With r²SCAN+rVV10, we obtain for the reaction Mo(MeCp)(CO)2(NO) → O* + C8H7MoNO2* (Mo(MeCp)(CO)2(NO) = dicarbonyl(methylcyclopentadienyl)(nitrosyl)molybdenum) at a full inhibitor layer of acetylacetone (enol) (bound by Hacac → C5H7O2* + ½ H2; 3.3 per nm²) on clean molybdenum (110) surface (A = 1.54 nm² per cell) (remark: the inhibitors move aside, over an unknown barrier) a N–O distance between the reacting atoms in the transition state of 1.73 Å, a N–Mo distance between the reacting atoms in the transition state of 2.25 Å and an O–Mo distance between the reacting atoms in the transition state of 1.96 Å. With r²SCAN+rVV10, we obtain for the reaction Hf(NO3)4 → HfN4O12* (with its ring open) at a full inhibitor layer of acetylacetone (enol) (bound by Hacac → C5H7O2* + ½ H2; 2.5 per nm²), less one molecule per cell, on clean ruthenium (0001) surface (A = 1.57 nm² per cell) (remark: other bonds change too) a N–O distance between the reacting atoms in the transition state of 1.67 Å, a N–Ru distance between the reacting atoms in the transition state of 1.88 Å and an O–Ru distance between the reacting atoms in the transition state of 2.06 Å.